Calculated properties

Task: estimate the DFT (LDA) result for Li5NaO6 (Cm, #8) (remark: doubtful: it includes the strain energy of another functional's geometry).
Answer: ΔE_mix vs. C2/m LiO and C2/m NaO 18.17 meV per atom